First-principles data

β-Ga2O3 (C2/m), K on Ga's site, charge +1, spin 3/2, on the Ga site with 4 O at a mean 1.84 Å, about C1 symmetry, nucleus: O with 3 Ga at 1.86 to 2.05 Å, 5.41 Å from the atom with the most spin by r²SCAN on HSE06 geometries (remark: a lower, rearranged state exists) -> oxygen-17 quadrupole coupling constant (QCC) 1.46 MHz, spin density integrated over the atom's Voronoi cell 0.233 electrons
monoclinic hafnia (No. 14), Rh substituting for Hf, charge +1, spin 1, about C1 symmetry, nucleus: O with 1 Rh at 2.14 Å and 3 Hf at 2.17 to 2.37 Å, 2.14 Å from the atom with the most spin by r²SCAN on HSE06 geometries -> oxygen-17 quadrupole coupling constant (QCC) -4.28 MHz, spin density integrated over the atom's Voronoi cell 0.035 electrons
MgO (magnesium oxide) (No. 225), complex formed by an O-site vacancy and Ga substituting for Mg, charge 0, spin 1/2, about C4v symmetry, nucleus: O with 5 Mg at 2.03 to 2.11 Å and 1 Ga at 2.23 Å, 2.23 Å from the atom with the most spin, mean of 4 alike by r²SCAN on HSE06 geometries -> oxygen-17 quadrupole coupling constant (QCC) -0.45 MHz, spin density integrated over the atom's Voronoi cell 0.038 electrons
alpha-Al2O3 (R-3c), Hf on Al's site next to a vacancy of Al, charge -1, spin 1/2, about C1 symmetry, nucleus: O with 4 Al at 1.86 to 2.02 Å, 2.5 Å from the atom with the most spin by DD-PBE0 on HSE06 geometries (remark: the sign means little, as η is near 1) -> oxygen-17 quadrupole coupling constant (QCC) 1.13 MHz